Calculated properties

amorphous SiO2 with 4.1 OH per nm², reaction O-H* + SiMe3(NC4H8) → O-SiMe3* + pyrrolidine (first ligand exchange), 1.45 nm² cell by r2SCAN+rVV10 (remark: one patch of a glass that a learned potential made) => length of the new Si-O bond in the product 1.68 Å